DFT results

According to r²SCAN+rVV10, the band of the up-and-down vibration of H bonded to three Rh (mixed with the in-plane vibration of H bonded to three Rh; 3 modes per cell) at the reacting site before the step SiH3* → SiH2* + H* (earlier: SiH4 dissociates at its bond to H) on clean Rh(111) (in-plane cell area of 1.0 nm²) (remark: such values missed their lab check in r2SCAN+rVV10; two H had left the Si atom beforehand, which the equation doesn't show) has a ν̃_harm of the band's lowest-wavenumber component of 1221 1/cm and a harmonic wavenumber of the highest mode in the band of 1249 1/cm.
According to r²SCAN+rVV10, the band of the rock of CH3 bonded to Si (the lower in wavenumber of 2 such; 3 modes per cell) at the reacting site after the step O-H* + SiMe3(NC4H8) → O-SiMe2(NC4H8)* + CH4 on α-cristobalite SiO2(101) with a single-silanol density of 4.9 nm⁻² (in-plane cell area of 1.6 nm²) (remark: such values missed their lab check in r2SCAN+rVV10; the product may have lower forms; less sure, as it couples to atoms that were held) has a ν̃_harm of the band's lowest-wavenumber component of 689 1/cm, a harmonic wavenumber of the highest mode in the band of 744 1/cm, an ω_harm for an E-field along the surface normal of 721 1/cm and an infrared absorption wavenumber (harmonic approx., in-plane field) of 709 1/cm.
At the r²SCAN+rVV10 level, the band of the O-H stretch of OH bonded to Si (3 modes per cell) at the reacting site after the step O-H* + HfCl4 → O-HfCl3* + HCl on OH–Si(111) with one OH on every atop site (in-plane cell area of 1.2 nm²) (remark: an idealized termination; the product may have lower forms) shows a ν̃_harm of the band's lowest-wavenumber component of 3765 1/cm and a harmonic wavenumber of the highest mode in the band of 3777 1/cm.
According to r²SCAN+rVV10, the band of the antisymmetric deformation of CH3 bonded to N (4 modes per cell) at the reacting site after the step SiMe3(NMe2) → SiMe3* + NMe2* on bare (0001)-oriented β-Si3N4 surface (in-plane cell area of 1.5 nm²) (remark: such values missed their lab check in r2SCAN+rVV10; the product may have lower forms) has a ν̃_harm of the band's lowest-wavenumber component of 1456 1/cm, a harmonic wavenumber of the highest mode in the band of 1512 1/cm, an ω_harm for an E-field along the surface normal of 1498 1/cm and an infrared absorption wavenumber (harmonic approx., in-plane field) of 1490 1/cm.